BaFeCoP2 (space group I-4m2) was studied in r²SCAN, where its DOS near E_F (about ±0.4 eV) equals 0.458 states/eV per atom. Nb2CrIr intermetallic (space group P4/mmm) was studied in r2SCAN-L, where its DOS near E_F (about ±0.4 eV) equals 0.748 states/eV per atom. Hf3Au intermetallic (space group P4/mmm) was studied in GGA-PBEsol, where its DOS near E_F (about ±0.4 eV) equals 0.812 states/eV per atom. Within GGA-PBEsol, Cd5Y (space group Cmmm) is found to have a DOS near E_F (about ±0.4 eV) of 0.451 states/eV per atom. tantalum manganese boride (TaMn2B) (space group Cmcm) was studied in HSE, where its DOS near E_F (about ±0.4 eV) equals 0.369 states/eV per atom. Within GGA-PBEsol, ordered Ta0.5Nb0.5N (space group Pmma) (periodic 3/3 multilayer) is found to have a DOS near E_F (about ±0.4 eV) of 0.196 states/eV per atom. Within GGA-PBEsol, Zr3SiB (space group Cmcm) is found to have a DOS near E_F (about ±0.4 eV) of 0.768 states/eV per atom. Within HISS, TiPt4 intermetallic (space group R-3m) is found to have a DOS near E_F (about ±0.4 eV) of 0.688 states/eV per atom. HfPdRuCu (space group P4/mmm) (1 + 1 superlattice) was studied in DFT-LDA, where its DOS near E_F (about ±0.4 eV) equals 0.586 states/eV per atom. Sr2Pd2Ga intermetallic (space group Fdd2) was studied in HSE, where its DOS near E_F (about ±0.4 eV) equals 0.415 states/eV per atom. MnCu2Ag2ZnAl2 (space group P4mm) (periodic 1/1 multilayer) was studied in GGA-PBEsol, where its DOS near E_F (about ±0.4 eV) equals 0.366 states/eV per atom, its spin polarization near the Fermi level equals -23.30 % and its highest spin magnetic moment among all atomic sites equals 3.388 Bohr magnetons. Within PBEsol+SOC, Sc2Ti2GaGe (space group P4mm) (1 + 1 superlattice) is found to have a DOS near E_F (about ±0.4 eV) of 1.034 states/eV per atom, a highest spin magnetic moment among all atomic sites of 0.236 Bohr magnetons and a max. abs. orbital moment on a single atom of 0.004 Bohr magnetons. Cr3Si-type Nb3Si was studied in rSCAN, where its DOS near E_F (about ±0.4 eV) equals 1.054 states/eV per atom. Within MVS, HfPd intermetallic (space group P4/nmm) (remark: doubtful: the average over energy may be far from the value at the Fermi level itself, and can even change the other way) is found to have a DOS near E_F (about ±0.4 eV) of 0.788 states/eV per atom. Within GGA-PBEsol, ZrTl6 intermetallic (space group Fm-3m) is found to have a DOS near E_F (about ±0.4 eV) of 0.527 states/eV per atom. A15 Nb3Te was studied in GGA-PBEsol, where its DOS near E_F (about ±0.4 eV) equals 0.512 states/eV per atom.